Calculated properties

Co (Fm-3m), Ar trapped at a vacancy, ferromagnetic; r2SCAN on rescaled RPBE geometries (remark: not checked against measurements; the small cell strains the interstitial, raising its energy; this functional tends to overestimate metals' moments); log10 of the vacancies per host atom needed to trap half of the Ar (100 °C): -68.8; log10 of the vacancies per host atom needed to trap half of the Ar (400 °C): -38.6; log10 of the vacancies per host atom needed to trap half of the Ar (800 °C): -24.5
wz-ZnS with a cation-site Mg concentration of 50%, 0 GPa, Zn<sub>24</sub>Mg<sub>24</sub>S<sub>48</sub> quasirandom supercell, single configuration; r2SCAN+rVV10 (remark: not checked against measurements); electromechanical coupling kt²: 2.5 %
gas-phase dissociative ionization e⁻ + BCl2(SMe) → BCl2 + SMe⁺ (rearranged) + 2 e⁻; CCSD(T)//ωB97X-D3(BJ) (remark: not checked against measurements); thermochemical threshold energy at 0 K: 12.31 eV
reaction of ScBr<sub>3</sub> with SiHCl<sub>3</sub> to form Sc(SiCl<sub>3</sub>)Br<sub>2</sub> and HBr in the gas phase; r2SCAN-D4//ωB97X-D3(BJ) (remark: not checked against measurements; an atom bridges the metal and another atom in the product); reaction enthalpy at 298 K: 148.8 kJ/mol
beta-Ga2O3 (C2/m), Be on Ga's site next to Fe on Ga's site, charge -1, spin 5/2, on the Ga site with 4 O at a mean 1.84 Å and the Ga site with 6 O at a mean 2.00 Å, about C1 symmetry, nucleus: O with 1 Be at 1.69 Å, 1 Fe at 1.91 Å and 1 Ga at 1.93 Å, 1.91 Å from the atom with the most spin; r2SCAN on HSE06 geometries (remark: in a test radical the isotropic part was over 25% off the all-electron value); isotropic ¹⁷O hyperfine coupling a: -15.3 MHz; axial ¹⁷O hyperfine coupling b (A∥ = a + 2b): -2.48 MHz
GaN(0001), with three Cl for every four top Ga atoms, ligand transfer Cl* + Hhfac → hfac* + HCl, which hands hfac to a top Ga atom (originally bonded to 3 N and 2 Cl), 1.05 nm² cell; ωB97M-V//r2SCAN+rVV10 (remark: r2SCAN+rVV10 missed its lab check on barriers; a higher saddle may lie on the way; a lower path may exist; other bonds change too; the polar slab has an unscreened field); reverse barrier (from the adsorbed products): 0.22 eV
Ge, substitutional manganese dopant, at the measured lattice, charge -2, spin 5/2, about Td symmetry, nucleus: Ge with 3 Ge at 2.43 to 2.44 Å and 1 Mn at 2.46 Å, 2.46 Å from the atom with the most spin, mean of 4 alike; DD-PBE0 on HSE06 geometries; net spin on the atom (in its Voronoi cell): 0.019 electrons
interstitial copper close to the interface of SiO<sub>2</sub> with the (001) face of silicon (model 2), 2.7 Å into the Si from interface 1, bonded to 1 O + 6 Si at charge +1, bonded to 1 O + 1 Si at charge -1; HSE06 (remark: one site in one model; a metastable level; includes rebonding); vertical level above valence band of Si (charge 0 to +1): 0.95 eV; relaxation energy after the vertical transition (charge 0 to +1): 0.16 eV; mass-weighted displacement ΔQ between the charge states (+1/0): 1.9 amu^½ Å
TaSi<sub>2</sub> (P6<sub>2</sub>22), dissolved Sc, Δμ<sub>i</sub> ≤ 0 and vacancy E<sub>f</sub> ≥ 0 as the only bounds on the rich limits, no limits from other compounds; PBEsol on r2SCAN geometries (remark: the same calculation in r2SCAN missed its lab check; this route is in doubt); equilibrium activation energy of diffusion by Ta vacancies, from its most stable site (Ta-rich): 8.91 eV; equilibrium activation energy of diffusion by Ta vacancies, from its most stable site (Si-rich): 7.17 eV
pristine Ni(111), ordered monolayer of the carboxylic acid C3H6O2 (R-COOH → RCOO* + ½ H2, R = ethyl), surface density 5.5 molecules per nm², 2 in each cell; r2SCAN+rVV10 on rev-vdW-DF2 geometries (remark: not checked against measurements); reaction energy per molecule (from the uncoated surface and the gas, negative if favourable): -1.27 eV; work function of the uncoated surface: 5.02 eV
Mo substituting for Ni at the Σ5 (310)[001] symmetric tilt grain boundary in CsCl-type NiAl, one solute atom per 0.78 nm²; r²SCAN (remark: not checked against measurements); segregation energy from a substitutional site in bulk NiAl (negative if bound) (most stable site): -1.14 eV
wurtzite AlN (P63mc), Ge on Al's site next to a vacancy of Al, charge -1, spin 1/2, about Cs symmetry, nucleus: Al with 4 N at 1.87 to 1.91 Å, 1.87 Å from the atom with the most spin; DD-PBE0 on HSE06 geometries (remark: the isotropic part lacks core polarization); isotropic ²⁷Al hyperfine coupling a: -28.6 MHz; axial ²⁷Al hyperfine coupling b (A∥ = a + 2b): 1.02 MHz